DFT results

Compound & Method & Remark & Enthalpy barrier at 298 K with respect to the free reactants on the singlet potential energy surface [kJ/mol] \\
\hline
ligand-exchange pathway from HfCl$_{4}$ + SiH$_{2}$I$_{2}$ to HfCl$_{3}$I + SiH$_{2}$ClI in the gas phase & r2SCAN-D4//ωB97X-D3(BJ) & not checked against measurements & 78.7 \\